Compound, System, Method, Remark, log10 of the uptake rate ratio of Mo(110) to SiO2 at 150 °C, log10 of the uptake rate ratio of Mo(110) to SiO2 at 250 °C, log10 of the uptake rate ratio of Mo(110) to SiO2 at 350 °C
bare Mo(110) versus amorphous SiO2 with 4.1 OH per nm², "initial uptake of bis(2,4-dimethylpentadienyl)ruthenium with no inhibitor, precursor at 10 Pa", transition-state theory on rev-vdW-DF2//r2SCAN+rVV10 (no better than guessing on published processes), "this method missed its lab check on sticking probabilities; first steps on ideal surfaces, not a film's selectivity; one patch of a glass that a learned potential made; the slab has a lower form; this approach missed its lab check on selectivity; uptake on Mo(110) may be too high; uptake on SiO2 is rough", 9.5, 8.4, 7.9